First-principles data

Formula	Symmetry	Case	Method	Remark	Result	measured
AgB6Mn22	Fm-3m	-	r²SCAN	-	magnetization M 0.22 μ_B/atom	-
Cu2RuO6	P-1	-	r²SCAN	-	formation energy -0.66 eV atom⁻¹	-
As2BaTi2	I4/mmm	-	r²SCAN	the magnetic order is undecided	largest local moment 0.28 μB; Js 0.00 T; magnitude of the spin polarization at the Fermi level 0.00 %; energy advantage of parallel spin alignment over the best alternative arrangement 0.0 meV per magnetic atom	-
CoRhBi2	P-3m1	-	r2SCAN+rVV10	-	volume 20.5 Å³/atom	-
Ge2N4Ti	R-3	-	r²SCAN	-	formation energy -0.59 eV atom⁻¹	-
BaSn2O5	P-1	no spin	r²SCAN	-	crystal density 6.48 g/cm3; E_coh 5.04 eV atom⁻¹	-
Co3In2RuTi2	Pn-3m	-	r²SCAN	-	volume 14.4 Å³/atom	-
SrAuAs	P63/mmc	-	r²SCAN	-	formation energy -1.06 eV atom⁻¹	-
O7Ru2Ti	C2/c	-	r2SCAN+rVV10	-	calculated band-gap energy 0.34 eV	-
1T-titanium diselenide	P-3m1	-	r2SCAN+D4	-	crystal density 5.10 g/cm3; E_compound − E_competing phases -42 meV per atom; D(EF) 0.16 per eV per atom	density 5.26 g/cm³ (hexagonal)
GaTi2V	Cmcm	-	r²SCAN	-	modulus of rigidity (G) 69 GPa; E-modulus 173 GPa	-
TiNbCrMnNi	Pm	-	r²SCAN	-	largest local moment 2.81 μB; Js 0.02 T; magnitude of the spin polarization at the Fermi level 6 %	-
O4TcTi	P21/c	-	r2SCAN+U	-	modulus of rigidity (G) 105 GPa; E-modulus 275 GPa	-
CuBi3	P21/c	-	r2SCAN+rVV10	-	magnetization M 0.00 μ_B/atom	-
As2HgSn	R-3m	-	r2SCAN+rVV10	-	formation energy 0.06 eV atom⁻¹	-
LiCoRuO4	Imma	-	r²SCAN	-	volume 10.2 Å³/atom	-